Simulation summary

NdPO4 in P6222 | r2SCAN meta-GGA | elastic constant (C11) 174 GPa | elastic constant (C12) 62.5 GPa | elastic constant (C13) 59.6 GPa | elastic constant (C33) 251 GPa | elastic constant (C44) 42.9 GPa
pyrite-type CdS2 in Pa-3 | r2SCAN shifted to the HSE06 gap | refractive index at long wavelengths 2.52 | electronic permittivity 6.33 | refractive index at 589 nm 2.72 | onset of direct absorption at 1 per μm 2.50 eV | theoretical onset above band gap 0.30 eV | onset of direct absorption at 10 per μm 2.80 eV